First-principles data

[Meep, on r²SCAN with the gap of HSE06] spinel CdSc2Se4: metalens zone efficiency at 532 nm = 49.8 %
[G0W0@r²SCAN] fluorite-type CoSi2 [Fm-3m]: G0W0 quasiparticle lifetime of electrons 2 eV above the Fermi level = 17.4 fs, electron inelastic mean free path λ at 2 eV in the G0W0 approximation = 8.8 nm, electron inelastic mean free path λ at 5 eV in the G0W0 approximation = 2.9 nm, hot-hole lifetime at 2 eV (G0W0) = 5.1 fs, inelastic mean free path (IMFP) of 2 eV holes from G₀W₀ = 1.2 nm
[r²SCAN+rVV10] orthorhombic Sr2RhO3 (strontium rhodium oxide) [Immm], (001)-oriented surface: E_surf = 0.91 J/m2
[r²SCAN+rVV10] (021) monoclinic C2F4 surface [P2_1/c]: E_surf = 0.12 J/m2
[PBEsol, from the optical spectrum] tetragonal Ti2Si (titanium silicide) [I4/mcm], wavelength: 633, thickness: 10: free-carrier plasma energy = 3.12 eV
[DFT-HSE06] half-Heusler GePtTi [F-43m]: calculated minimum direct band gap = 2.57 eV
[DFT-r2SCAN] orthorhombic Co2N (cobalt nitride) [Pnnm], (101)-oriented surface: E_surf = 1.14 J/m2
[DFT-r2SCAN] trigonal SbTe2 [P-3m1]: RMS Fermi velocity v_F,rms = 10.87 10⁵ m/s, a-axis plasma frequency = 7.08 eV, plasma frequency along the b axis = 7.08 eV, c-axis plasma energy ħω_p = 8.31 eV